Calculated properties

Compound  Symmetry  System  Method  Remark  Result
tetragonal Cs2MnF5  P4/mmm, no. 123  -  HSE06  not the ground state  calculated gap between filled and empty levels 3.214 eV; largest spin moment on one atom 3.768 μB
Hf4Ni2AsP  P-1  -  PBEsol  -  density of states within about 0.4 eV of the Fermi level 0.653 states/eV per atom; energy of mixing from Hf2NiP and Hf2NiAs in the P21/m structure 2.743 meV/atom
tetragonal LaZrGe  P4/nmm, no. 129  neutral Ge vacancy, relative to the pure elements, supercell of 24 atoms  r2SCAN  -  formation energy 3.46 eV
cubic RuIr3  Pm-3m, no. 221  -  r2SCAN  -  lattice constant a 3.828 Å
tetragonal SrZn2GeSi  I4mm, no. 107  (100) face, 4.3 Å thick film  HSE06  -  calculated band gap 0.00 eV
tetragonal Pd7InGe2  I4/mmm, no. 139  -  PBEsol  -  density of states within about 0.2 eV of the Fermi level 0.297 states/eV per atom; shear modulus (Hill average) 53.83 GPa; Young's modulus (Hill average) 145.9 GPa; elastic constant C11 224.8 GPa; elastic constant C12 149.5 GPa; elastic constant C13 132.1 GPa
cementite-type Cr3C  -  (001) face, 11.2 Å thick film  r2SCAN  -  surface energy 3.02 J/m2
InAl2P2As  -  (100) film, about 8 Å thick (on the ordered crystal's own axes)  HSE06  -  calculated band gap 1.88 eV
InGeS3  -  Te atom occupying a S lattice site in a sheet, 16.7% Te doping  LDA  doubtful  ionization energy 6.16 eV
rhombohedral Nb8FeS9  R3m, no. 160  far configuration  r2SCAN+rVV10  doubtful: the cells may be in different spin or electronic states, so their differences needn't come from the stated change  interaction energy of the pair (negative for attraction) -0.774 eV
trigonal Ba3CaSn2O9  P-3m1, no. 164  neutral O vacancy (next to 1 Ca and 1 Sn), supercell of 30 atoms  AM05  -  density of states within about 0.4 eV of the Fermi level 0.631 states/eV per atom
monoclinic Sr2GaGeN  P2_1/m, no. 11  -  SOGGA11  -  formation energy -0.59 eV/atom
orthorhombic Ni2InTe  Pbcm, no. 57  -  r2SCAN  -  density of states within about 0.4 eV of the Fermi level 0.560 states/eV per atom
rhombohedral BaRhPt2Ga4  R-3m, no. 166  (10-10) face, 6.1 Å thick film  r2SCAN+SOC  -  calculated band gap 0.00 eV
rhombohedral Cu2MoCl6  R3, no. 146  atomically thin sheet, number of layers: 2  vdW-DF2  -  work function 5.90 eV
hexagonal MgZr6Sn  P-6m2, no. 187  In atom occupying a Sn lattice site, 1 of 6 replaced  PBEsol  -  density of states within about 0.4 eV of the Fermi level 0.932 states/eV per atom